Calculations on Rb3Np3SnS8 (R-3m) with r2SCAN+rVV10 yield an atomic volume of 30 Å³ per atom.
Calculations on Sr3Ag8In3 (Immm) with DFT-r2SCAN yield an atomic volume of 24 Å³ per atom.
Calculations on Cd4AsTe2I (I-42m) with r2SCAN+rVV10 yield an atomic volume of 34 Å³ per atom.
With DFT-r2SCAN, we obtain for irarsite (IrAsS) (P2₁3) an atomic volume of 16 Å³ per atom.
Calculations on monoclinic Sc₂V₃Ge₄ (P2₁/c) with DFT-r2SCAN yield an atomic volume of 16 Å³ per atom.
Calculations on cubic AgIn₂S₄ (Fd-3m) with DFT-r2SCAN yield an atomic volume of 23 Å³ per atom.
With r2SCAN+U, we obtain for KMgFe(PO4)2 (P21/c) an atomic volume of 13 Å³ per atom.
With DFT-r2SCAN, we obtain for rhombohedral Li₃SrFeN₃ (R-3) an atomic volume of 12 Å³ per atom.